Simulation summary

V₂Nb₃HfN₆ [P3m1] by DFT (PBEsol) => K0 324 GPa
ordered GeBiTe₁.₅Se₁.₅ [Cm] by r²SCAN+D3(BJ) => effective mass of electrons 0.14 m_0
GaRhFeZr [F-43m], biaxial ε∥ = -0.75%, (001) plane by DFT (PBEsol) (remark: without LO-TO splitting) => highest Γ-point phonon frequency 232 1/cm
ScHfP2 [P4/mmm] by r²SCAN+SOC => mean atomic volume 18.2 Å^3/atom
La₄O₂TeS₃ [Cm] by DFT (PBEsol) => polycrystalline P-wave velocity 4.421 km s⁻¹, shear sound speed (polycrystalline) 2.175 km s⁻¹, elastic-constant Debye temperature TD 255.1 K
In3AlS6 [Cm], +1.2% shear strain between [100] and [010] by CHGNet 0.3.0+D3(BJ) (machine-learned potential) (remark: doubtful: the cells may differ in a second way, such as a distortion that only some of them made, so their differences needn't come from the stated change) => lowest Γ-point phonon frequency excluding acoustic modes (imaginary reported as negative) 19.52 1/cm
ordered Cd₀.₄Hg₀.₄Zn₀.₂S [Cm] by revPBE0 => calculated bandgap 2.15 eV
TaN [P-62m], +0.8% biaxial strain in the (0001) plane by HSE06 hybrid DFT => lowest Γ-point phonon frequency excluding acoustic modes (imaginary reported as negative) 152.6 1/cm
B₇N₂P₄As [R3m] by DFT (PBEsol) => shear sound speed (polycrystalline) 6.092 km s⁻¹, elastic-constant Debye temperature TD 923.3 K
AuAgS₂ [C2/m] by r2SCAN meta-GGA => near-Fermi-level density of states (DOS, window half-width ≈ 0.2 eV) 0.096 states/eV per atom
GaZnLa [P4/nmm] by r2SCAN meta-GGA => formation energy -0.49 eV/atom
Ga₂Hf₂La [I4/mmm] by PET-OMat-S (machine-learned potential) (remark: without LO-TO splitting) => highest Γ-point phonon frequency 205 1/cm